Calculated properties

Al5C3N (space group P6_3/mmc) / r2SCAN / theoretical minimum direct energy gap: 2.56 eV